Calculated properties

NaLiIr2Ga4 [#123]; DFT (PBE); average volume per atom 15 Å^3/atom